Computed values

elemental ruthenium in Fm-3m, under isotropic tensile stress by DFT-PBEsol → hydrostatic stress σh (tension positive) at 0.8% average linear strain 7.69 GPa, hydrostatic stress σh (tension positive) at 2% average linear strain 17.5 GPa